DFT (r2SCAN) gives Ga-substituted 3C-SiC (F-43m) at a doping level of 1.5×10²¹ atoms/cm³ (3.12% of Si lattice positions) (periodic array of neutral dopants, at the undoped r2SCAN lattice, site symmetry -43m) (remark: not checked against measurements) a mean NN distance d<sub>NN</sub> of Ga of 1.996 Å, a Ga displacement from the substitutional site of 0.00 Å and an average first-nearest-neighbor (1NN) distance at the host site prior to substitution of 1.887 Å.